With MACE-MPA-0 (machine-learned potential), we obtain for InGaAsP (Pmm2) a lowest optical-branch frequency at the BZ center (negative for an imaginary mode) of 72.09 cm⁻¹.
Calculations on In6AlP5As2 (R3m, #160) with PET-OMat-S (machine-learned potential) yield a lowest optical-branch frequency at the BZ center (negative for an imaginary mode) of 28.74 cm⁻¹.
Calculations on BiSbTe3 (C2, #5) with PET-MAD-S 1.6 (machine-learned potential) (remark: doubtful: it relaxed to a cell whose proportions differ from the given one's by over 8%) yield a lowest optical-branch frequency at the BZ center (negative for an imaginary mode) of 29.33 cm⁻¹.
With vdW-DF-C09, we obtain for H2NiO2 (P-3m1) (+1.5% biaxial strain in the (0001) plane, other dimensions held) a lowest optical-branch frequency at the BZ center (negative for an imaginary mode) of 323.7 cm⁻¹.
Calculations on WSeTe (P63mc) with optB88-vdW yield a lowest optical-branch frequency at the BZ center (negative for an imaginary mode) of 18.97 cm⁻¹.
With vdW-DF, we obtain for MgI2 (R-3m, #166) (biaxial ε_∥ = -1.6%, (0001) plane) a lowest optical-branch frequency at the BZ center (negative for an imaginary mode) of 62.72 cm⁻¹.
Calculations on Pb4SSeTe2 (C2/m, #12) with PET-OMat-S (machine-learned potential) yield a lowest optical-branch frequency at the BZ center (negative for an imaginary mode) of 16.16 cm⁻¹.
With PET-MAD-S 1.6 (machine-learned potential), we obtain for Ta2Nb2AsP3 (C2, #5) a lowest optical-branch frequency at the BZ center (negative for an imaginary mode) of 104.0 cm⁻¹.
With PET-OMat-S (machine-learned potential), we obtain for Cs2Co3N2S (P6/mmm, #191) a lowest optical-branch frequency at the BZ center (negative for an imaginary mode) of -237.1 cm⁻¹.
Calculations on Ni2WSn (Fm-3m, #225) with SevenNet-l3i5 (machine-learned potential) yield a lowest optical-branch frequency at the BZ center (negative for an imaginary mode) of 105.0 cm⁻¹.
With DFT (PBEsol), we obtain for wurtzite GaN (ε_[0001] = -1%, uniaxial) a lowest optical-branch frequency at the BZ center (negative for an imaginary mode) of 138.4 cm⁻¹, an average high-frequency dielectric constant of 5.792 and a n_∞ (orientational average) of 2.407. As measured, unstrained GaN (P63mc) has an electronic permittivity of 5.47. As measured, unstrained GaN (wurtzite, P63mc) has a refractive index of 2.35 (at 1000 nm).
Calculations on α-Ta2C (P-3m1, #164) (biaxial ε_∥ = -1.5%, (0001) plane) with DFT-LDA yield a lowest optical-branch frequency at the BZ center (negative for an imaginary mode) of 134.0 cm⁻¹.
With DFT (PBEsol), we obtain for PtP2 (C2/c, #15) a lowest optical-branch frequency at the BZ center (negative for an imaginary mode) of 102.9 cm⁻¹.
Calculations on InGaP2 (P3m1) with DFT (PBE) yield a lowest optical-branch frequency at the BZ center (negative for an imaginary mode) of 61.97 cm⁻¹.
With DFT (PBEsol), we obtain for In3GaPSb3 (Pmm2) a lowest optical-branch frequency at the BZ center (negative for an imaginary mode) of 34.69 cm⁻¹.
Calculations on YSn3 (Pm-3m, #221) with PET-MAD-S 1.6 (machine-learned potential) yield a lowest optical-branch frequency at the BZ center (negative for an imaginary mode) of 53.06 cm⁻¹.
Calculations on KCdCl3 (Pm-3m, #221) with DFT (PBE) yield a lowest optical-branch frequency at the BZ center (negative for an imaginary mode) of -27.89 cm⁻¹.
With MACE-MPA-0+D3(BJ) (machine-learned potential), we obtain for KBiHfTiO6 (F-43m, #216) a lowest optical-branch frequency at the BZ center (negative for an imaginary mode) of -233.5 cm⁻¹.
Calculations on Ga7N2P3As2 (Imm2, #44) with GFN1-xTB (tight binding) yield a lowest optical-branch frequency at the BZ center (negative for an imaginary mode) of 45.44 cm⁻¹.
With PET-OMAD-S (machine-learned potential), we obtain for TiSiC2 (R3m, #160) a lowest optical-branch frequency at the BZ center (negative for an imaginary mode) of 71.50 cm⁻¹.
Calculations on ordered In0.5Ga0.5S (P-3m1, #164) (lattice parameters set to InGaSe2 values) with PET-OMAD-S+D3(BJ) (machine-learned potential) yield a lowest optical-branch frequency at the BZ center (negative for an imaginary mode) of 15.89 cm⁻¹.
Calculations on 2H-ZnSe (biaxial ε_∥ = +1%, (0001) plane) with DFT (PBE) yield a lowest optical-branch frequency at the BZ center (negative for an imaginary mode) of 52.84 cm⁻¹.
Calculations on ZrSiS (P4/nmm, #129) (+1.6% uniaxial deformation along [100], cell otherwise fixed) with DFT (PBE) yield a lowest optical-branch frequency at the BZ center (negative for an imaginary mode) of 121.4 cm⁻¹.
With DFT (PBEsol), we obtain for ordered Cd0.5Zn0.5O (P-4m2, #115) (ε_[100] = +1.5%, uniaxial) a lowest optical-branch frequency at the BZ center (negative for an imaginary mode) of 94.90 cm⁻¹.